When Ag2SbTeSe4 in C2/c is calculated with r²SCAN, the plasma frequency ω$_p$ is 2.73 eV, the root-mean-square Fermi velocity is 4.37 ×10⁵ m/s, the ρ·λ is 31.2 ×10⁻¹⁶ Ω m², the minimum plasma frequency is 2.40 eV, the maximum plasma frequency is 3.05 eV and the best-axis ρλ is 26.2 ×10⁻¹⁶ Ω m².